Calculated properties

With DFT-r2SCAN, we obtain for cubic SrTiO₃ (Pm-3m) with Cl/(Cl+O) = 2.08% (1.0×10²¹ cm⁻³) (neutral dopants on a regular lattice, r2SCAN cell of the dopant-free crystal, SOC off) (remark: not checked against measurements; forms that distort the whole host were lower) a Fermi energy referenced to the CBM (RBA, dopant-free host, same electron density) of 0.151 eV and a DOS at the Fermi level in the rigid-band approximation (undoped host, same electron density) of 1.3e+22 per eV per cm³.
With PBEsol on HSE06 geometries, we obtain for the vacancy-W pair (Va_In–W_In) in InGaZnO₄ (space group P2/m) (Ga and Zn ordered in rows, charge -1, spin 1/2, on the In site with 6 O at a mean 2.19 Å and the In site with 6 O at a mean 2.19 Å, about C1 symmetry, nucleus: In with 6 O at 2.15 to 2.25 Å, 3.35 Å from the atom with the most spin) (remark: sensitive to the k-mesh) a NQCC of ¹¹⁵In of 146 MHz and a ∫(ρ↑ − ρ↓) dV over the atom's Voronoi cell of 0.026 electrons.
Calculations on In substituting for Ti (In_Ti) in rhombohedral BaTiO₃ with DFT-HSE06 (remark: not checked against measurements) yield a maximum stable charge state of 1 e and a lowest value of q among the stable charge states of -1 e.
With PW6B95-D3(BJ)//ωB97X-D3(BJ), we obtain for the reactant complex for gas-phase abstraction from Ta(CH₃O)₅ by atomic fluorine to give Ta(CH₃O)₄(HCHO) and HF (S = 1/2) (remark: not checked against measurements) an enthalpy at 298 K with respect to the infinitely separated reactants of -247.3 kJ/mol.